AsBFH4NO4 [Cc] / r2SCAN+rVV10 / Vzz(N) 0.49 ×10²¹ V/m² / asymmetry parameter η of the N EFG tensor 0.96 / N quadrupolar coupling constant CQ (absolute value) 0.243 MHz / N NQR frequency ν_NQR (highest line) 0.240 MHz / Vzz(B) 0.076 ×10²¹ V/m² / asymmetry parameter η of the B EFG tensor 0.97
CrMn2Ni [P4/mmm] / r²SCAN / imaginary part of the dielectric constant due to interband transitions at 0.5 eV 35 / imaginary part of the dielectric constant due to interband transitions at 0.75 eV 23 / imaginary part of the dielectric constant due to interband transitions at 1 eV 17 / imaginary part of the dielectric constant due to interband transitions at 1.25 eV 18 / imaginary part of the dielectric constant due to interband transitions at 1.5 eV 20 / imaginary part of the dielectric constant due to interband transitions at 2 eV 15
BiCaClS2 [C2/m] / r2SCAN+rVV10 / m*_DOS (electrons) 0.65 m₀ / Nc at room temperature 1.3e+19 cm⁻³ / energy distance from the lowest conduction band to the next 0.69 eV / hole effective mass 2.0 m₀ / hole DOS effective mass 2.3 m₀ / effective valence band density of states (300 K) 8.8e+19 cm⁻³
As2BaCeO8 [P-3] / r²SCAN / Vzz(As) -7.61 ×10²¹ V/m² / asymmetry parameter η of the As EFG tensor 0.00 / As quadrupolar coupling constant CQ (absolute value) 57.3 MHz / As NQR frequency ν_NQR (highest line) 28.6 MHz
Ta3Nb4Zn [P4/mmm] / r²SCAN / real part ε1 of the complex permittivity for 633 nm light -7.5 / imaginary permittivity ε″ at 633 nm 21
Cl6PaZn [C2/m] / r2SCAN+rVV10 / magnetization 0.056 T
Ga2I8Ti [C2/m] / r2SCAN+U+rVV10 / ΔE_hull 0.0 meV per atom / theoretical density 4.64 g/cm3 / formation energy with SOC -0.662 eV atom⁻¹
CoGa2 [I4/mmm] / r²SCAN / imaginary part of the dielectric constant due to interband transitions at 0.5 eV 98 / imaginary part of the dielectric constant due to interband transitions at 0.75 eV 61 / imaginary part of the dielectric constant due to interband transitions at 1 eV 37 / imaginary part of the dielectric constant due to interband transitions at 1.25 eV 27 / imaginary part of the dielectric constant due to interband transitions at 1.5 eV 22 / imaginary part of the dielectric constant due to interband transitions at 2 eV 15